DFT results

Q: What does PET-OMAD-S (machine-learned potential) give for WV2Si6 (space group C222)?
A: The G$_{VRH}$ is 140.5 GPa, the Young's modulus (Voigt–Reuss–Hill average) is 338.1 GPa, the ν (Hill average) is 0.203, the polycrystalline longitudinal sound velocity is 7.576 km s⁻¹, the shear sound speed (polycrystalline) is 4.623 km s⁻¹ and the Debye temperature from elastic constants is 650.7 K.